Computed values

We ran DD-RSH-CAM on Si on O's site in cubic Sc2O3 (space group Ia-3) and found that its highest stable charge is 6 e and its lowest stable charge is -2 e.